Simulation summary

cotunnite NOTa(1 0 0)
functional: r2SCAN
γ_surf: 0.87 J/m²